compound	functional	remark	enthalpy of reaction at 298 K [eV]
Mo(CO)₆(g) + 3 O₂(g) → Mo(s) + 6 CO₂(g)	ωB97M(2) with measured sublimation enthalpies	the same calculation in ωB97M-V missed its lab check	-14.39
reaction Ru(EtCp)2(g) + 7 N2H4(g) → Ru(s) + 14 HCN(g) + 16 H2(g)	ωB97M(2) with measured sublimation enthalpies	the same calculation in ωB97M-V missed its lab check	12.14